At the r2SCAN+rVV10 level, the reaction HCl(g) → HCl(surface, split or whole) on InGaZnO$_4$ (amorphous, initially bare) after HCl adsorption to a surface coverage of 12.0 per square nanometer (A = 1.16 nm² per surface cell) (remark: not checked against measurements; a rebuilt layer, which a real surface needn't reach; one patch of a glass that a learned potential made) shows a cumulative average reaction energy up to this coverage, starting from zero of -1.51 eV and an interval-averaged reaction energy (coverage from 7.7/nm² to the current coverage) of -1.07 eV.

At the rev-vdW-DF2//r2SCAN+rVV10 level, the reaction Sc(CO)* + CO(g) → Sc(CO)2* at a top Sc atom (originally bonded to 5 F) on ScF3(100) at its fivefold site (1.62 nm² cell) (remark: not checked against measurements; a state may be metastable) shows a ligand uptake energy (negative = exothermic) of 0.59 eV.

According to rev-vdW-DF2, the band of the O-H stretch of hydrogen-bonded OH bonded to two Al (the higher in wavenumber of 2 such; one mode per cell) at the reacting site after the step O-H* + Hf(OMe)4 → O-Hf(OMe)3* + MeOH on (0001)-oriented α-Al$_2$O$_3$ with a hydroxylated surface (15.3 bridging OH sites/nm²) (A$_{cell}$ = 1.4 nm²) (remark: such values missed their lab check in r2SCAN+rVV10; the product may have lower forms) has an ω$_{harm}$ of 3300 1/cm.

At the r2SCAN meta-GGA level, substitutional As on the N site (As$_{N}$) in c-BN (uncharged) shows a d(As–B) for the 4 closest B atoms of 1.82 Å and a k$_{stretch}$(As–B) for the 4 nearest B atoms of 26.1 eV/Å².

According to r2SCAN (VASP), B_Ge at the (111) extrinsic stacking fault in cubic Ge (space group #227) (q = 0, impurity together with the carrier it contributes, as at high dopant concentration) has a net atomic charge of B from Bader analysis, site nearest the fault plane of -0.3 e, a minimum B–Ge separation for the site nearest the fault plane of 2.148 Å, an off-site shift Δr(B) at the site closest to the fault of 0.00 Å, a boron Bader net charge away from the fault (bulk-like site) of -0.3 e, a distance from B to its nearest Ge neighbor in the bulk-like region far from the fault of 2.150 Å and an off-center displacement of B far from the fault of 0.01 Å.

According to ωB97M-V/SMD//B3LYP-D4, the aqueous cleavage of the Zn-O bond of Zn(OH)(H2O)2-OZn(OH)(H2O)2 (a cluster model of an oxide of In, Ga, Zn or Sn, such as IGZO or ITO) by water (hydrolytic cleavage in neat water with 3 additional explicit waters) (remark: this method missed its lab check; the change with temperature is unreliable; the metal has fewer neighbors than in many solids, so may react far more easily than its film; the metal may hold too few waters; ωB97M-V's barriers on metals are below measured ones; forms with a further bridge, which can be much lower, were left out) has an activation free energy at 80 °C (largest rise from the reactants or any earlier minimum) of 35.3 kJ/mol, a log10 of the per-bond transition state theory rate in s⁻¹ at 80 °C in pure H2O of 7.6, an activation free energy at 160 °C (largest rise from the reactants or any earlier minimum) of 50.3 kJ/mol and a log10 of the per-bond transition state theory rate in s⁻¹ at 160 °C in pure H2O of 6.9.

At the RPBE//rev-vdW-DF2 level, Rh(CH3C(O)CHC(CH2)O) adsorbed on Si-terminated MnP-type RhSi(011) (axes b < a < c) (remark: the same calculation in rev-vdW-DF2 missed its lab check) shows a formation energy w.r.t. Rh(s) + CH$_4$(g) + H$_2$O(g) + H$_2$(g) of 6.24 eV.

According to HISS, an O dangling bond (backed by one Hf) with added H near the interface of amorphous HfO2 on monolayer WSe2 (1.3 Å into the amorphous HfO2 from interface 1) (remark: one site in one model; shallow levels aren't counted; a lower structure may be missing) has a lowest-energy charge state throughout the monolayer WSe$_2$ gap of 0.00 e.